Simulation summary

[transition-state theory on r2SCAN+rVV10] non-crystalline HfO2 with 6.7 surface OH groups per square nanometer, dicarbonyl(cyclopentadienyl)cobalt adsorbed, 1.19 nm² supercell (remark: not checked against measurements; one patch of a glass that a learned potential made): Arrhenius activation energy of molecular desorption (250 °C) = 0.90 eV, log10 of the prefactor of molecular desorption in s⁻¹ (250 °C) = 17.9, log10 of the rate constant of molecular desorption in s⁻¹ (150 °C) = 7.1, log10 of the rate constant of molecular desorption in s⁻¹ (250 °C) = 9.2, log10 of the rate constant of molecular desorption in s⁻¹ (350 °C) = 10.6, log10 of the rate constant of molecular desorption in s⁻¹ (450 °C) = 11.5